DFT results

| Crystal | Case | Functional | Atomic spin population (Voronoi partitioning) [electrons] | s-orbital spin population in the atom's PAW sphere [electrons] | net p-electron spin within the atom's projector augmented-wave sphere [electrons] | Atomic d spin population ρd (PAW sphere) [electrons] |
|---|---|---|---|---|---|---|
| c-Si | pair made of aluminum at a substitutional site and nickel at an interstitial site, charge 0, spin 1/2, about Cs symmetry, nucleus: Si with 4 Si at 2.34 to 2.36 Å, 4.48 Å from the atom with the most spin, mean of 2 alike | HSE06 hybrid DFT | 0.016 | 0.001 | 0.004 | 0.002 |